Simulation summary

Within DFT (PBE), ordered Ba0.5Ca0.5Al3.5Ga0.5 (space group P2) (+1% biaxial strain in the (010) plane) is found to have a strain energy E_s of 1.280 meV/atom and an average in-plane stress (tensile positive) of 0.900 GPa.
layered perovskite Nb2Sr2O7 (space group Cmc2_1) (-1.5% biaxial strain in the (100) plane, other dimensions held) was studied in DFT (PBEsol), where its strain energy E_s equals 4.713 meV/atom and its average in-plane stress (tensile positive) equals -3.378 GPa.
Within GFN1-xTB (tight binding), Ti2CN (space group Cmmm) (+2.4% shear strain between [001] and [100]) is found to have a strain energy E_s of 2.238 meV/atom and a shear stress of 3.138 GPa.
SnSi2O6 (space group C2) (+2.4% biaxial strain in the (100) plane, other dimensions held) was studied in DFT (PBEsol), where its strain energy E_s equals 2.401 meV/atom and its average in-plane stress (tensile positive) equals 1.475 GPa.